Simulation summary

tetragonal SnBi2Te4 [I-4m2], pressurized to 1 GPa; GGA-PBE; theoretical band gap: 0.00 eV